Calculated properties

* wurtzite ZnO [P63mc], F on O's site next to N on O's site, charge +1, spin 1/2, about Cs symmetry, nucleus: Zn with 1 N at 1.91 Å and 2 O at 1.92 Å, 1.91 Å from the atom with the most spin: HSE06 CQ(⁶⁷Zn) 45.6 MHz, asymmetry parameter of the electric-field-gradient (EFG) tensor 0.40, Voronoi atomic spin population ρ 0.013 electrons, integrated s spin density inside the atomic PAW sphere -0.008 electrons, local p-channel spin population (PAW-sphere projection) -0.007 electrons, d-orbital spin population in the atom's PAW sphere 0.026 electrons